Within DFT (r2SCAN), La6Sb2AsTe3 in P-1 is found to have a density of states within about 0.4 eV of the Fermi level of 0.438 states/eV per atom.
A substitutional copper impurity at the palladium site (next to 8 Pd and 4 W) in WPd7 in I4/mmm (14.3% Cu) was studied in AM05, where its density of states within about 0.4 eV of the Fermi level equals 0.958 states/eV per atom.
Within DFT (r2SCAN), AlB2-type TiB2 is found to have a density of states within about 0.4 eV of the Fermi level of 0.135 states/eV per atom.
Ti8MoSi3C3 in Cm (middle pair) was studied in optPBE-vdW, where its density of states within about 0.4 eV of the Fermi level equals 0.566 states/eV per atom.
A neutral hafnium interstitial in Hf6FeGe2 in P31m (27-atom cell) was studied in optPBE-vdW, where its density of states within about 0.4 eV of the Fermi level equals 0.849 states/eV per atom.
α-MoB2 in P6/mmm was studied in DFT (LDA), where its density of states within about 0.4 eV of the Fermi level equals 0.488 states/eV per atom.
SrCaRhAgN in Pmmm was studied in r²SCAN+SOC, where its density of states within about 0.4 eV of the Fermi level equals 0.371 states/eV per atom and its energy of mixing from Ca2RhAgN and Sr2RhAgN in the P4/mmm structure equals 16.29 meV/atom.
Within HSE12s, B2 IrAl in Pm-3m is found to have a density of states within about 0.4 eV of the Fermi level of 0.190 states/eV per atom.
TiAgCu4 in F-43m was studied in DFT (r2SCAN), where its density of states within about 0.4 eV of the Fermi level equals 0.577 states/eV per atom.
A neutral carbon vacancy (site 1 of 2) in Nb2TiC3 in C2/m (36-atom cell) was studied in TM, where its density of states within about 0.4 eV of the Fermi level equals 0.310 states/eV per atom.
Within optB86b-vdW, MnCo4Ge6 in I-42m is found to have a density of states within about 0.4 eV of the Fermi level of 0.429 states/eV per atom, a spin polarisation near the Fermi level of -18.70 % and a largest spin moment on one atom of 3.875 μB.
Within DFT (PBEsol), neutral hydrogen at an interstitial site in CaYPd6 in P-6m2 (24-atom cell) is found to have a density of states within about 0.4 eV of the Fermi level of 0.703 states/eV per atom.
Within MS1, Sr2Au3Al4Sb in P-4m2 is found to have a density of states within about 0.4 eV of the Fermi level of 0.419 states/eV per atom.
Within hybrid DFT (HSE06), Al substituting for Ni in MoRu2Ni in P4/mmm (1 in 8) is found to have a density of states within about 0.4 eV of the Fermi level of 0.528 states/eV per atom.
Within GAM, a neutral Cu vacancy (site 3 of 3) in AgCu3Al2 in P3m1 (54-atom cell) is found to have a density of states within about 0.4 eV of the Fermi level of 0.286 states/eV per atom.
AuAgIn4 in P4/mmm was studied in vdW-DF3-opt2, where its density of states within about 0.4 eV of the Fermi level equals 0.347 states/eV per atom.
Within hybrid DFT (HSE06), a neutral silver-on-zirconium antisite defect in ScZrIrAg in F-43m (32-atom cell) is found to have a density of states within about 0.4 eV of the Fermi level of 0.535 states/eV per atom.
A neutral calcium vacancy in CaYPt2 in P4/mmm (32-atom cell) was studied in hybrid DFT (HSE06), where its density of states within about 0.4 eV of the Fermi level equals 0.336 states/eV per atom.
Within DFT (PBEsol), Ti3CuGa3 in C2/m is found to have a density of states within about 0.4 eV of the Fermi level of 0.723 states/eV per atom.
Within r²SCAN+SOC, a neutral C vacancy (site 1 of 2) in Zr6AlC4 in P21/m (44-atom cell) is found to have a density of states within about 0.4 eV of the Fermi level of 0.377 states/eV per atom.
RhPdBi4 in P4/mmm was studied in DFT (LDA), where its density of states within about 0.4 eV of the Fermi level equals 0.529 states/eV per atom.
RuIr2NiAl4 in P4mm was studied in hybrid DFT (HSE06), where its density of states within about 0.4 eV of the Fermi level equals 0.163 states/eV per atom.
Sr4RhAu in P4/mmm was studied in DFT (PBEsol), where its density of states within about 0.4 eV of the Fermi level equals 0.423 states/eV per atom.
Within v2-sregTM, FePt3 in P4/mmm is found to have a density of states within about 0.4 eV of the Fermi level of 0.848 states/eV per atom and a largest spin moment on one atom of 3.329 μB. In experiments on FePt3 (Cu3Au type, Pm-3m), the ordered moment is 3.3 μB (for Fe, atomically ordered, neutron diffraction).
A substitutional titanium impurity at the tantalum site (next to 8 Mo and 6 Ta) in Ta3Mo5 in I4mm (1 in 12) was studied in hybrid DFT (HSE06), where its density of states within about 0.4 eV of the Fermi level equals 0.472 states/eV per atom.
Within HSEsol, a substitutional palladium impurity at the copper site (next to 8 Cu and 4 Pt) in Pt2AuCu5 in I4/mmm (1 in 20) is found to have a density of states within about 0.4 eV of the Fermi level of 0.256 states/eV per atom.
Hf2TaCo4Ge2Si2 in Imm2 was studied in hybrid DFT (HSE06), where its density of states within about 0.4 eV of the Fermi level equals 0.352 states/eV per atom.
A neutral sulfur vacancy (site 2 of 4) in TaNb2ReS8 in Imm2 (24-atom cell) was studied in rVV10, where its density of states within about 0.4 eV of the Fermi level equals 0.289 states/eV per atom.
A substitutional silicon impurity at the gallium site (site 3 of 4) in Ga4AlPSb4 in R3m (1 in 12) was studied in DFT (r2SCAN), where its density of states within about 0.4 eV of the Fermi level equals 0.179 states/eV per atom.
Within hybrid DFT (HSE06), a neutral palladium vacancy (site 2 of 3) in Pd5AuIn6 in P2/m (24-atom cell) is found to have a density of states within about 0.4 eV of the Fermi level of 0.273 states/eV per atom.
A neutral chromium-on-tellurium antisite defect in CrNi3Te4 in P-43m (32-atom cell) was studied in DFT (PBEsol), where its density of states within about 0.4 eV of the Fermi level equals 0.777 states/eV per atom, its spin polarisation near the Fermi level equals 2.99 %, its net spin moment of the cell equals 9.761 μB and its largest spin moment on one atom equals 3.630 μB.
CoRu5Ni2Cu6 in Amm2 was studied in DFT (r2SCAN), where its density of states within about 0.4 eV of the Fermi level equals 0.966 states/eV per atom and its energy of mixing from Co3NiCu3 and Ru3NiCu3 in the I4mm structure equals 34.59 meV/atom.